Calculated properties

DFT (PBE) run on (010) WVO4 surface (Cmmm), film 13.7 angstroms in thickness finished: magnetic moment = 0.36 μB per atom
DFT (r2SCAN) run on SrEuSiGe3 (Imm2) finished: magnetic moment = 1.14 μB per atom
revPBE run on TiGeSi2C2Sn2 (P3m1) finished: magnetic moment = 0.29 μB per atom
DFT (PBEsol) run on (110) RuFe2Ni surface (P4/mmm), film 6.3 angstroms in thickness finished: magnetic moment = 1.37 μB per atom